Within mBEEF, Co3MnSc2 (P-3m1, #164) (lattice parameters set to Sc2MnRh3 values) is found to have a DOS within ~0.2 eV of E_F of 0.800 states/eV per atom, a spin polarization near the Fermi level of -48.90 % and a largest single-site spin moment (m_max) of 3.665 μB.